[r2SCAN meta-GGA] intermetallic RuRhPtAl₃ [No. 38], neutral Al-site vacancy (next to 6 Al, 2 Pt, 4 Rh and 2 Ru), 24-atom cell: density of states within about 0.4 eV of the Fermi level = 0.215 states/eV per atom